Task: estimate the revPBE result for Sn₂Si₃C₄Ge (R3m) (+1% biaxial strain in the (0001) plane).
Answer: calculated E_g 0.00 eV